Q: What does r²SCAN molecular dynamics give for the boron recoil atom in boron nitride in #216 (single 97.2 eV recoil along [-1 0.15 0.55] in a 184-atom cell at 0 K, 4-fold N coordination, launched 46° from the vector to a bonded neighbour, initial line of flight passing 0.7 Å from the N atom 2.9 Å ahead)?
A: The final number of boron vacancies (V_B) is 0.00, the final number of nitrogen vacancies (V_N) is 1, the total number of atoms left in interstitial, off-lattice or antisite positions is 2, the like-atom replacement count is 2 and the final distance of the primary recoil atom from its original lattice site is 2.5 Å.